Ba1 Bi1 La1 [I4/mmm]; DFT (PBEsol); formation energy per atom -0.8 eV atom⁻¹